hydroxylated β-Ga2O3(010), with 5.8 terminal OH and 5.8 bridging OH per nm², Ga atom (in C2H6GaO; bonded to O and C, and to 2 O of the surface) of the adsorbed product of the step O-GaEt2* + H2O → O-GaEt(OH)* + C2H6 (earlier: GaEt3 binds at O-H and loses Et as C2H6), coverage 0.73 per nm² / HSE06 ΔSCF on r2SCAN+rVV10 geometries (remark: its lab check passed, but had no case like this; the product may have lower forms) / Ga 2p3/2 core-level shift with respect to the substrate line 0.30 eV
pristine GaN(101̄0), surface Ga atom (bonded to 3 N, and to C of the adsorbate; 0.1 Å below the adsorbate-free surface's top heavy atom) beside intact adsorbed acetylacetone (enol), coverage 1.01 per nm² / HSE06 ΔSCF on r2SCAN+rVV10 geometries (remark: its lab check passed, but had no case like this; at best metastable, as a reacted form is lower) / Ga 2p3/2 core-level shift with respect to the substrate line 0.49 eV
amorphous InGaZnO₄ with 6.9 OH groups/nm², surface Ga atom (bonded to 4 O; 4.7 Å below the adsorbate-free surface's top heavy atom) beside the adsorbed product of the step O-H* + O-AlCl2* → (O)2AlCl* + HCl (earlier: AlCl3 monomer binds at O-H and loses Cl as HCl), coverage 0.86 per nm² / r2SCAN ΔSCF on r2SCAN+rVV10 geometries (remark: its lab check passed, but had no case like this; one small patch, and a learned potential made the glass; the surface is metastable, as it has a lower form; the product may have lower forms) / Ga 2p3/2 core-level shift with respect to the substrate line -0.21 eV / Ga 2p3/2 initial-state shift vs. the substrate line -0.31 eV / relaxation contribution to the Ga 2p3/2 chemical shift with respect to the substrate peak 0.10 eV